DFT results

crystal & symmetry & method & valence-band spin splitting Δ$_{v}$ [meV] & conduction band spin-splitting energy [meV] \\
\hline
BaAgRhF6 & P312 & r2SCAN + spin-orbit coupling & 36 & 22 \\